Computed values

DFT (PBE) predicts that a thin (100)-oriented layer of Al3AsP2 (about 8 Å thick ({110} on the underlying cubic axes)) has an E_vac − E_VBM of 5.54 eV.

PBE+D3(BJ) predicts that the (11-20) face of trigonal Cd2STe (space group P3m1, no. 156) (8.6 Å film) has an electron affinity of 3.76 eV.

DFT (PBEsol) gives Mg4SeSTe2 (space group Pm) (remark: doubtful) a reciprocal of the direction-averaged inverse hole effective mass of 0.498 m₀.

DFT (PBEsol) predicts that rhombohedral HfO12Zn4Zr3 (space group R3, no. 146) has a calculated density of 6.502 g/cm3, an average nearest-neighbor distance of 2.009 Å, an a-axis lattice constant of 5.286 Å, a c-axis length of 28.68 Å, an average distance from Zr to its 6 nearest neighbors of 2.102 Å and an average distance from Hf to its 6 nearest neighbors of 2.081 Å.

DFT (r2SCAN) predicts that a freestanding sheet of orthorhombic BrCoS (space group Pmmn, no. 59) (2 layers) has an electron affinity of 6.01 eV.

DFT (PBEsol) gives TaNb (space group Cmmm) a calculated band gap of 0.00 eV.

HSE06@PBE gives the (11-20) face of norsethite BaC2MgO6 (space group R-3m, no. 166) (10.2 Å film) an E_vac − E_VBM of 7.87 eV.

DFT (r2SCAN) predicts that a Pt(Co) center (site 2 of 2) in hexagonal Co6MoNb (space group P-6m2, no. 187) (1 in 18) (remark: doubtful: the cells may be in different spin or electronic states, so their differences needn't come from the stated change) has an energy of substitution of -1.60 eV.

rev-vdW-DF2 gives monoclinic Bi3S2SbTe4 (space group Cm, no. 8) a mean atomic volume of 31.2 Å^3/atom.

DFT (LDA) gives monoclinic AlGa2InO8Zn2 (space group Pm, no. 6) a calculated band gap of 1.63 eV.

PBE+D3 predicts that the (010) surface of Cd4S3Se (space group Cm) (10.6 Å film) has an E_vac − E_VBM of 5.89 eV.

DFT (PBEsol) gives GeSe2 (space group Fdd2) an a-axis lattice constant of 12.38 Å, a unit-cell edge length b of 23.57 Å, a c-axis length of 7.118 Å, a calculated density of 4.422 g/cm3, an average nearest-neighbor distance of 2.371 Å and an average distance from Se to its 2 nearest neighbors of 2.376 Å. When GeSe2 (amorphous) is measured, the density is 4.22 g/cm³.

DFT (PBE) gives tetragonal CN3Nb2Ti2 (space group I4/mmm, no. 139) (remark: doubtful: it includes the strain energy of another functional's geometry) a heat of formation of -1.37 eV atom⁻¹.

rSCAN predicts that the (110) face of orthorhombic GeSiTi (space group F222, no. 22) (8.4 Å film) has a work function φ of 4.11 eV.

PET-OMat-S (machine-learned potential) predicts that monoclinic LiN6NaSi4 (space group Cm, no. 8) has a bulk elastic modulus of 167 GPa.

DFT (LDA) predicts that the (11-20) face of wurtzite ClCu (space group P6_3mc, no. 186) (5.7 Å film) has an electron affinity of 3.75 eV.

vdW-DF-cx gives a neutral Al vacancy (site 1 of 3) in Ag2Al5 (space group R-3m) (28-atom cell, Al-rich) (remark: doubtful: it includes the strain energy of another functional's geometry) a formation energy E_f of 0.84 eV.

DFT (PBEsol) gives AlCV2 MAX phase (space group P6_3/mmc, no. 194) a density of states within about 0.4 eV of the Fermi energy of 0.549 states/eV per atom.

DFT (r2SCAN) predicts that the (010) face of monoclinic HfNa2O4Zn (space group C2/m, no. 12) (4.7 Å film) has a specific surface energy of 1.82 J/m^2.

DFT (PBE) predicts that an Al(Si) center in orthorhombic CSi (space group Imm2, no. 44) (under -3% of biaxial strain in the (110) plane, 1 in 16) (remark: doubtful: it includes the strain energy of another functional's geometry) has an energy of substitution of 1.81 eV.

revPBE predicts that tetragonal CNNbTi (space group I-4m2, no. 119) (remark: doubtful: it includes the strain energy of another functional's geometry) has a ΔH_mix relative to TiNbN2 (P4/mmm) and TiNbC2 (P4/mmm) of -35.31 meV/atom.

DFT (LDA) gives hexagonal CoRh (space group P-6m2, no. 187) a density of states within about 0.2 eV of the Fermi energy of 1.478 states/eV per atom, a ⟨v_F⟩ of 3.023 10⁵ m/s, a DOS spin polarization near E_F of 13.18 % and a maximum atom-resolved spin moment of 1.694 μ_B.

DFT (PBEsol) gives an Al(Ge) center (site 1 of 3) in monoclinic Ge3Si7 (space group Cm, no. 8) (1 in 9) (remark: doubtful: it includes the strain energy of another functional's geometry) an energy of substitution of 0.79 eV.

PBE0 gives monoclinic Na5O6Re (space group C2/m, no. 12) a calculated band gap of 4.25 eV.